Within DFT-LDA, AlCoMn₂ (#99) is found to have a magnetization M of 1.6 μ_B/atom. Experiment gives AlCoMn2 (inverse Heusler, F-43m) a saturation moment per atom of 0.5 μB.